[VASP (PBE, rigid bands)] CN|Si3|H at +2% strain with 20×10¹² electrons per cm²: Stark shift of the gap = 5 meV
[VASP (PBE, rigid bands)] CH3|Si2|H with 11.5×10¹² holes per cm²: Stark shift of the gap = -1 meV, gate voltage = -0.240 V, capacitance-equivalent thickness = 1.68 nm